First-principles data

## AlBAsSb (R3m)
PET-OMAD-S (machine-learned potential) results
Hill-averaged shear modulus GH: 23.25 GPa
modulus of elasticity (Hill average): 61.75 GPa
elastic constant C11: 73.75 GPa
elastic constant C12: 32.36 GPa
elastic constant C13: 71.43 GPa
elastic constant C33: 150.3 GPa